DFT results

DFT (LDA) gives ordered Ta₀.₅Nb₀.₅P (space group Imm2) (Imm2-type order, 17% pairs of dissimilar atoms) a configurational energy relative to the ordered Imm2 structure containing 33% unlike pairs of 0.206 meV per atom.